DFT results

Task: estimate the r2SCAN+rVV10 result for WZ Zn0.67Mg0.33O(0001) between (0001)-oriented titanium plates with no voltage across them (single-domain film 8 cation planes thick, less abundant cation ordered in zigzag chains, hexagonal close-packed titanium strained to match the film) (remark: not checked against measurements; an electrode reconstructed; an interface reacted; a band edge is near the Fermi level in r2SCAN+rVV10, so carriers may spill into the film).
Answer: out-of-plane zero-field polarization of the structure in the film's middle (counted from the layered hexagonal structure) 83.5 μC/cm² and electric displacement field in the film's middle 84.0 μC/cm²

Task: estimate the r2SCAN+rVV10 result for the TiN/o-ZrO2/TiN stack in short circuit ((001)-oriented Pca2_1 film, Ti-terminated (111) electrodes) (8 cation planes thick, rock-salt TiN strained to fit the film, abrupt single-domain model, polarization counted from cubic fluorite, with 1 O added for each outermost cation at its top interface, polarized toward the top interface) (remark: not checked against measurements).
Answer: out-of-plane zero-field polarization of the structure in the film's middle (counted from cubic fluorite) 56.5 μC/cm², electric displacement field in the film's middle 57.0 μC/cm², out-of-plane strain in the film's middle (relative to the bulk at the same in-plane lattice) -0.5 % and mean out-of-plane polar cation-anion offset in the bulk 0.29 Å

Q: What does r2SCAN+rVV10 give for a ferroelectric Pca2_1 Hf0.5Zr0.5O2(001) film sandwiched between Mo(110) electrodes under short-circuit conditions (8 cation planes, ordered alloy, bcc Mo strained to fit the film, single-domain abrupt model, P vs cubic fluorite, top-interface electrode layer of Pt instead of Mo, P↑ toward the top) (remark: not checked against measurements; an electrode reconstructed)?
A: The out-of-plane zero-field polarization of the structure in the film's middle (counted from cubic fluorite) is 67.1 μC/cm², the electric displacement field in the film's middle is 70.7 μC/cm² and the out-of-plane strain in the film's middle (relative to the bulk at the same in-plane lattice) is -0.7 %.